Simulation summary

a-SiO2 with a surface OH coverage of 4.1 per nm², reaction C10H23OSi* + H* → C10H24OSi at a full inhibitor layer of (dimethylamino)dimethyl(octyl)silane (bound by SiMe2(nOct)(NMe2) + H* → SiC10H23* + C2H7N; 2.8 per nm²), 1.45 nm² surface unit cell; transition-state theory on HSE06-D3(BJ)//r2SCAN+rVV10 (remark: r2SCAN+rVV10 missed its lab check on layers' densities and losses; one patch of a glass that a learned potential made; the slab has a lower form; with estimated vibrations); EA (Arrhenius) for volatile product desorption at 250 °C 1.12 eV; log10 of the first-order rate constant for desorption of the gaseous product in s⁻¹ at 250 °C 8.6